Simulation summary

Compound, Symmetry, Case, Method, Remark, Result
cubic Y2O3, Ia-3, "Ge on Y's site next to Zr on Y's site, in its lowest form at each charge", HSE06, its two charges lie on unlike sites or axes; not checked against measurements, transition level above valence band (0/-1) 4.84 eV; pressure coefficient of the transition level's height above the valence band (0/-1) 28 meV/GPa; pressure coefficient of the transition level's depth below the conduction band (0/-1) 1 meV/GPa
diamond cubic Si, -, "platinum–carbon defect pair (Pt_{Si}–Cᵢ), N↑ − N↓ equivalent to 1 μB at q = +1 and 0 μB at q = 0, higher-lying local minimum at q = +1", DD-r2SCAN, the same atoms are lower as another defect; the spin is unsure, transition level above valence band (+1/0) 0.15 eV; transition level below conduction band (+1/0) 1.00 eV
HfZrO₄, "P-1, no. 2", "hafnium-site platinum (Pt_{Hf}), alloy with an ordered atomic arrangement", DD-RSH-CAM, "spin-orbit coupling matters here, and is left out; less sure for a partly filled d or f shell; a charge may not be stable; the carriers may be the host's own", transition level above valence band (+2/+1) 0.03 eV; transition level below conduction band (+2/+1) 6.50 eV
wurtzite AlN, P63mc, "O on N's site next to Sc on Al's site, in its lowest form at each charge", DD-r2SCAN, not checked against measurements, transition level above valence band (+1/0) 5.32 eV; pressure coefficient of the transition level's height above the valence band (+1/0) 12 meV/GPa; pressure coefficient of the transition level's depth below the conduction band (+1/0) 31 meV/GPa
an extra Ge atom in organosilicate glass (SiCOH) with one methyl group to each Si, -, mean over cells' lowest sites, r2SCAN, not checked against measurements; the glass is a bond-switching model, transition level above valence band (+2/0) 1.51 eV
monoclinic HfO2, P21/c, "Ca on Hf's site next to Nb on Hf's site, in its lowest form at each charge", DD-r2SCAN, the pair may not be bound; not checked against measurements, transition level above valence band (-2/-3) 5.48 eV; pressure coefficient of the transition level's height above the valence band (-2/-3) 38 meV/GPa; pressure coefficient of the transition level's depth below the conduction band (-2/-3) -30 meV/GPa
monoclinic ZrO₂, "P2₁/c, no. 14", "zirconium-site antimony (Sb_{Zr}), total spin moment of 0 μB in the +1 charge state and 1 μB in the 0 charge state", HSE06, one charge is never the lowest (negative U), transition level above valence band (+1/0) 3.54 eV; transition level below conduction band (+1/0) 1.75 eV
BiSbTe₃, "P2/m, no. 10", "interstitial gold atom (Auᵢ), alloy with an ordered atomic arrangement", r2SCAN+rVV10 with HSE06 band edges + a hydrogenic model with r2SCAN's band mass, "an unsure finite-size correction; a lower state may be missing; spin-orbit coupling matters here, and is left out; less sure for a partly filled d or f shell; this method missed its lab check", transition level above valence band (+1/0) 0.60 eV; transition level below conduction band (+1/0) 0.00 eV
zircon-type HfSiO₄, -, "oxygen-site fluorine (F_{O}), total spin moment of 0 μB in the +1 charge state and 1 μB in the 0 charge state", HISS, one charge is never the lowest (negative U); this method missed its lab check, transition level above valence band (+1/0) 7.04 eV; transition level below conduction band (+1/0) 1.17 eV
InAlP₂, "P-4m2, no. 115", interstitial cobalt atom (Coᵢ), G₀W₀@r2SCAN + r2SCAN relaxation energies, a lower state may be missing; less sure for a partly filled d or f shell; a doubtful quasiparticle; not converged with the cell's size; not checked against measurements, transition level above valence band (0/-1) 2.06 eV
MgZn₇Se₈, "F-43m, no. 216", "magnesium-site rhenium (Re_{Mg}), alloy with an ordered atomic arrangement", G₀W₀@r2SCAN + r2SCAN relaxation energies, "spin-orbit coupling matters here, and is left out; less sure for a partly filled d or f shell; the host's gap may be too narrow; not converged with the cell's size; not checked against measurements", transition level above valence band (+2/+1) 0.92 eV
InAl₃P₄, "P-43m, no. 215", "indium-site gold (Au_{In}), alloy with an ordered atomic arrangement", DD-RSH-CAM, "spin-orbit coupling matters here, and is left out; less sure for a partly filled d or f shell", transition level above valence band (+1/0) 0.36 eV; transition level below conduction band (+1/0) 2.18 eV; transition level above valence band (0/-1) 1.01 eV; transition level below conduction band (0/-1) 1.54 eV; transition level above valence band (-1/-2) 1.42 eV; transition level below conduction band (-1/-2) 1.12 eV
zinc-blende ZnSe, -, "selenium self-interstitial (Seᵢ), total spin moment of 1 μB in the +1 charge state and 0 μB in the 0 charge state", r2SCAN, this method missed its lab check, transition level above valence band (+1/0) 0.14 eV; transition level below conduction band (+1/0) 1.73 eV
Ga3AlP4, P-43m, "H on P's site, an ordered alloy", G₀W₀@r2SCAN + r2SCAN relaxation energies, a charge may not be stable; not converged with the cell's size; not checked against measurements, transition level above valence band (0/-1) 1.90 eV; transition level above valence band (-1/-2) 1.94 eV
In₃AlAs₄, "P-43m, no. 215", "indium-site strontium (Sr_{In}), alloy with an ordered atomic arrangement", HSE06, "spin-orbit coupling matters here, and is left out; a lower state may be missing; a charge may not be stable; not checked against measurements", transition level above valence band (+1/0) 0.18 eV; transition level below conduction band (+1/0) 0.86 eV; transition level above valence band (0/-1) 0.26 eV; transition level below conduction band (0/-1) 0.78 eV
MgZn₃Se₄, "P-43m, no. 215", "zinc-site niobium (Nb_{Zn}), alloy with an ordered atomic arrangement", DD-RSH-CAM, less sure for a partly filled d or f shell, transition level above valence band (+2/+1) 0.80 eV; transition level below conduction band (+2/+1) 2.57 eV; transition level above valence band (+1/0) 2.68 eV; transition level below conduction band (+1/0) 0.69 eV
Mg₃CdTe₄, "P-43m, no. 215", "cadmium-site germanium (Ge_{Cd}), alloy with an ordered atomic arrangement", G₀W₀@r2SCAN + r2SCAN+rVV10 relaxation energies, "spin-orbit coupling matters here, and is left out; the host's gap may be too narrow; not converged with the cell's size; not checked against measurements", transition level above valence band (+2/+1) 0.94 eV; transition level above valence band (+1/0) 1.31 eV
wurtzite CdSe, "P6₃mc, no. 186", cadmium-site rhenium (Re_{Cd}), HSE06, "spin-orbit coupling matters here, and is left out; less sure for a partly filled d or f shell", transition level above valence band (+2/+1) 0.67 eV; transition level below conduction band (+2/+1) 0.91 eV; transition level above valence band (+1/0) 1.25 eV; transition level below conduction band (+1/0) 0.33 eV
single Ge impurity in phosphosilicate glass at 1 P : 8 Si, -, "most stable site in each amorphous cell, cell-averaged", DD-PBE0 on r2SCAN geometries, not checked against measurements; the glass is a bond-switching model, transition level above valence band (+3/+2) 1.27 eV; transition level above valence band (+2/0) 5.15 eV
Rh atom dissolved interstitially in amorphous Al₃O₃N, -, "most stable site in each amorphous cell, cell-averaged", HSE06 on r2SCAN geometries, not checked against measurements; a learned potential made the glass, transition level above valence band (+3/+2) 0.81 eV; transition level above valence band (+2/+1) 1.55 eV; transition level above valence band (+1/0) 2.91 eV; transition level above valence band (0/-1) 3.25 eV
"substitutional Co–Te vacancy complex, with Co at the Mo site, in freestanding monolayer 2H-MoTe₂", -, -, r2SCAN+rVV10 + spin-orbit coupling, such values missed their lab check, transition level above valence band (+2/+1) -0.57 eV; transition level below conduction band (+2/+1) 1.61 eV; transition level relative to the vacuum level (+2/+1) -5.52 eV; transition level above valence band (+1/0) -0.16 eV; transition level below conduction band (+1/0) 1.20 eV; transition level relative to the vacuum level (+1/0) -5.10 eV
α-Al₂O₃, -, "hafnium–zirconium defect pair (Hf_{Al}–Zr_{Al}), most stable configuration of each charge state", HSE06, not checked against measurements, transition level above valence band (+1/0) 5.86 eV; pressure coefficient of the transition level's height above the valence band (+1/0) 5 meV/GPa; pressure coefficient of the transition level's depth below the conduction band (+1/0) 46 meV/GPa
α-quartz SiO₂, -, "zirconium–oxygen defect pair (Zr_{Si}–Oᵢ), most stable configuration of each charge state", HSE06, not checked against measurements, transition level above valence band (-1/-2) 4.07 eV
Zn₄SeS₃, "P-43m, no. 215", "sulfur-site tin (Sn_{S}), alloy with an ordered atomic arrangement", r2SCAN with HSE06 band edges, the host's gap may be too narrow, transition level above valence band (+2/+1) 0.74 eV; transition level below conduction band (+2/+1) 2.30 eV; transition level above valence band (+1/0) 1.26 eV; transition level below conduction band (+1/0) 1.77 eV; transition level above valence band (0/-1) 2.19 eV; transition level below conduction band (0/-1) 0.84 eV
α-quartz GeO₂, -, "germanium-site boron (B_{Ge}), N↑ − N↓ equivalent to 2 μB at q = +1 and 1 μB at q = 0, higher-lying local minimum at q = 0", r2SCAN, the same atoms are lower as another defect; this method missed its lab check, transition level above valence band (+1/0) 0.02 eV; transition level below conduction band (+1/0) 4.20 eV
one additional Sr atom in an sp²-bonded amorphous BN network, -, "most stable site in each amorphous cell, cell-averaged", r2SCAN+rVV10 on r2SCAN geometries, "not checked against measurements; the glass is a bond-switching model; charge or spin leaves the guest in some cells; a charge between them is left out, as it didn't stay on the guest", transition level above valence band (+2/0) 1.35 eV
wurtzite GaN, -, "iron–vacancy defect pair (Fe_{Ga}–v_{N}), N↑ − N↓ equivalent to 5 μB at q = +3 and 4 μB at q = +2, higher-lying local minimum at q = +2", HSE06, -, transition level above valence band (+3/+2) 0.25 eV; transition level below conduction band (+3/+2) 2.96 eV
Co atom dissolved interstitially in amorphous AlN, -, "most stable site in each amorphous cell, cell-averaged", r2SCAN, not checked against measurements; a learned potential made the glass, transition level above valence band (+2/+1) 0.46 eV; transition level above valence band (+1/0) 1.61 eV; transition level above valence band (0/-1) 2.24 eV
alpha-MoO3, Pnma, Au on Mo's site, G₀W₀@r2SCAN + r2SCAN+rVV10 relaxation energies, "spin-orbit coupling matters here, and is left out; less sure for a partly filled d or f shell; the host's gap is unsure; not converged with the cell's size; not checked against measurements", transition level above valence band (0/-1) 2.18 eV
cubic GaSb, -, gallium-site gold (Au_{Ga}), DD-RSH-CAM, "an unsure finite-size correction; spin-orbit coupling matters here, and is left out; may be too deep; less sure for a partly filled d or f shell", transition level above valence band (0/-1) 0.29 eV; transition level below conduction band (0/-1) 0.72 eV; transition level above valence band (-1/-2) 0.53 eV; transition level below conduction band (-1/-2) 0.48 eV
Ga₇AlAs₈, "F-43m, no. 216", "gallium-site hafnium (Hf_{Ga}), ordered alloy, 24g, As×4 at 2.46 Å on average", DD-RSH-CAM, "spin-orbit coupling matters here, and is left out; less sure for a partly filled d or f shell; this method missed its lab check", transition level above valence band (+1/0) 1.35 eV; transition level below conduction band (+1/0) 0.35 eV
bixbyite Dy2O3, -, "silver substitutional on dysprosium, at the 8a Wyckoff position with 6 O nearest neighbours, average distance 2.28 Å", HSE06, less sure for a partly filled d or f shell; the host's gap may be too narrow, transition level above valence band (-1/-2) 2.50 eV; transition level below conduction band (-1/-2) 2.96 eV